MnInAlTe4 (I-4), (100) surface, ending in half a plane of Te over MnInAl / r2SCAN+rVV10 / out-of-plane displacement of outer tellurium atoms (positive away from the slab centre) 0.15 angstrom